Q: What does PET-OMat-S+D3(BJ) (machine-learned potential) give for Cl<sub>3</sub>Cu<sub>2</sub>IZn in Cm?
A: The volume is 23.2 Å³/atom.

Task: estimate the evGW0@r2SCAN result for Ca<sub>2</sub>LiPSe in P4/mmm (biaxially strained by -3% in the (001) plane).
Answer: computed band gap 2.82 eV